First-principles data

* Rb2AgErCl6 (Fm-3m, #225), (331)-oriented surface: r2SCAN+rVV10 (remark: perhaps lowered by a distortion) surface energy 0.31 J/m²
* Sr2IrO5 (Pnma, #62), (101)-oriented surface: DFT-r2SCAN surface energy 0.70 J/m²
* Cd2Si2SbAs3 (C2), (101) surface: r2SCAN+rVV10 surface energy 0.73 J/m²
* Y5Ir3 (P4/ncc, #130), (301)-oriented surface: DFT-r2SCAN surface energy 1.28 J/m²
* Ba8W7N24S (P1, #1), (-111)-oriented surface: DFT-r2SCAN (remark: may be polar) surface energy 0.59 J/m²
* Mg2HgSe3 (Cc), (101) surface: DFT-r2SCAN surface energy 0.42 J/m²
* In31TcTe16S32 (P1), (100) surface: r2SCAN+rVV10 (remark: may be polar) surface energy 0.53 J/m²
* MgAl10O16 (R3m, #160), (0001)-oriented surface: DFT-r2SCAN surface energy 1.29 J/m²
* Lu2ZrO5 (Cmcm, #63), (110)-oriented surface: DFT-r2SCAN surface energy 0.96 J/m²
* InAl2N3 (Cmc21), (100) surface: DFT-r2SCAN surface energy 1.94 J/m²
* Sn4SbTe3 (I4/mmm), (100) surface: r2SCAN+rVV10 surface energy 0.40 J/m²
* CaTiTeO6 (P312, #149), (11-22)-oriented surface: DFT-r2SCAN surface energy 1.00 J/m²